Simulation summary

Task: estimate the HSE06 result for N on O's site in α-quartz SiO2 in P3221 (charge 0, spin 1/2, about C1 symmetry, nucleus: O with 2 Si at 1.61 Å, 2.79 Å from the atom with the most spin).
Answer: principal ¹⁷O hyperfine value (smallest in size) -0.23 MHz, principal ¹⁷O hyperfine value (middle in size) 1.37 MHz, principal ¹⁷O hyperfine value (largest in size) 1.95 MHz and core-polarization part of the isotropic ¹⁷O hyperfine coupling 0.29 MHz

Task: estimate the HSE06 result for a vacancy–In defect pair (V(O)–In(Hf)) in baddeleyite-type hafnia (charge 0, spin 1/2, on the O site with 3 Hf at a mean 2.08 Å, about C1 symmetry, nucleus: O with 4 Hf at 2.13 to 2.32 Å, 4.11 Å from the atom with the most spin) (remark: this charge is never the stable one).
Answer: principal ¹⁷O hyperfine value (smallest in size) -10.5 MHz, principal ¹⁷O hyperfine value (middle in size) -10.7 MHz, principal ¹⁷O hyperfine value (largest in size) -22.5 MHz and core-polarization part of the isotropic ¹⁷O hyperfine coupling 2.72 MHz

Task: estimate the HSE06 result for an O interstitial in alpha-aluminum oxide in No. 167 (charge -1, spin 1/2, about C2 symmetry, nucleus: O with 4 Al at 1.82 to 1.99 Å, 2.16 Å from the atom with the most spin, mean of 2 alike) (remark: this charge is never the stable one).
Answer: principal ¹⁷O hyperfine value (smallest in size) -20.7 MHz, principal ¹⁷O hyperfine value (middle in size) -20.7 MHz, principal ¹⁷O hyperfine value (largest in size) -41.6 MHz and core-polarization part of the isotropic ¹⁷O hyperfine coupling 5.17 MHz